HSE06@PBE run on 3R-MoSSe, sheet, 3 layers finished: theoretical minimum direct band gap = 0.837 eV
hybrid DFT (HSE06) run on (100) Mg6SiSnGe surface (space group Imm2, orthorhombic), 4.6 Å film finished: theoretical minimum direct band gap = 0.941 eV
HSE06@PBE run on In3P2As (space group Imm2, orthorhombic) finished: theoretical minimum direct band gap = 0.860 eV
DFT (LDA) run on GeSb2Se2Te2 (space group R3m, rhombohedral) finished: theoretical minimum direct band gap = 0.393 eV